Computed values

At the PBEsol+SOC level, FeCoSi in P63/mmc (on the lattice of FeCoGa) shows a net magnetization of 0.81 Bohr magnetons per atom. According to PBEsol+SOC, Al3CrSi2Zr3 in P-62m has a net magnetization of 0.12 Bohr magnetons per atom. At the PBEsol level, NiAs-type CrS (keeping the NbS lattice) shows a net magnetization of 1.51 Bohr magnetons per atom. According to PBEsol, AuMnSe4 in P2/m (↑↑↓) has a net magnetization of 0.11 Bohr magnetons per atom. At the r2SCAN+rVV10 level, Mn4NbTi in F-43m (remark: doubtful) shows a net magnetization of 0.91 Bohr magnetons per atom. According to r2SCAN+rVV10, Cr4ZnGa in P4/nmm (remark: not the ground state; doubtful) has a net magnetization of 0.04 Bohr magnetons per atom. At the r2SCAN-L level, Co5Ir in P-62m (shear strain of +3.6% between the [1-100] and [0001] directions) shows a net magnetization of 1.48 Bohr magnetons per atom. According to PBEsol, Ag2MnSeO6 in R3 (on the lattice of Ag2MnTeO6) has a net magnetization of 0.30 Bohr magnetons per atom. According to rVV10, Br6Cu2Rh in R-3 (keeping the Cu2RhCl6 lattice) has a net magnetization of 0.11 Bohr magnetons per atom. According to PBEsol, AgCo4Rh3 in Cm has a net magnetization of 0.99 Bohr magnetons per atom. At the PBEsol+SOC level, BaGe2Mn2 in I4/mmm (spin-polarized, FM) shows a net magnetization of 0.85 Bohr magnetons per atom. According to r²SCAN, Fe2CoPdNi4 in P4/mmm has a net magnetization of 1.40 Bohr magnetons per atom.